ordered Ga$_{0.625}$Al$_{0.375}$S [P3m1]; PET-OMat-S+D3(BJ) (machine-learned potential); elastic constant C$_{44}$ 11.37 GPa; Poisson's ratio (Voigt–Reuss–Hill average) 0.243
Pd$_{5}$NiGe$_{3}$ [Amm2]; PBE; DOS within ~0.2 eV of E$_{F}$ 0.232 states/eV per atom
AsI3 [R-3], +1.6% uniaxial strain along [1-100], other dimensions held; rev-vdW-DF2; electron band mass 0.49 mₑ
MnCoNi$_{6}$ [P4/mmm], -0.8% biaxial strain parallel to (001); PBEsol; cell length a 3.457 angstrom; unit-cell parameter c 7.069 angstrom; ρ 9.162 g/cc; mean nearest-neighbour (NN) spacing 2.444 angstrom; d$_{min}$(Ni–first shell) 2.444 angstrom; d$_{max}$ from Ni to its first coordination shell 2.500 angstrom
Sr2HfSnO6 [I4/m]; r2SCAN; theoretical E$_{gap}$ 5.0 eV
ordered Hf$_{0.5}$Ti$_{0.5}$N [P4/mmm], pressure: 2 GPa; SCAN; DOS within ~0.2 eV of E$_{F}$ 0.386 states/eV per atom; mean carrier speed at the Fermi energy 7.804 10⁵ m/s
Tl$_{2}$CoP$_{2}$O$_{7}$ [P$\bar{4}$2$_{1}$m]; PBE+U; atomic volume 17 Å^3/atom
TiSiO$_{4}$ [Cmmm], cell parameters taken from SnSiO$_{4}$; LDA; θ$_{D}$ from the mean sound velocity 876.9 K
BaSnN$_{2}$C$_{2}$S$_{2}$Cl$_{2}$ [Pm], ε$_{biax}$ = +1.6% in the (001) plane, all other strains zero; PBEsol; mean nearest-neighbour (NN) spacing 1.905 angstrom; d$_{min}$(Sn–first shell) 2.604 angstrom; d$_{max}$ from Sn to its first coordination shell 2.978 angstrom
CaCeFe$_{2}$O$_{6}$ [R32]; PBEsol; largest local spin magnetic moment μ$_{spin}$ 2.518 μ_B
ZrRu$_{3}$C [Pm$\bar{3}$m]; PBE (remark: without LO-TO splitting); highest Γ-point phonon frequency 528 cm-1
InGa2AlO6 [Cm], +1.5% biaxial strain in the (010) plane, other dimensions held; HSE06@PBE; theoretical E$_{gap}$ 3.4 eV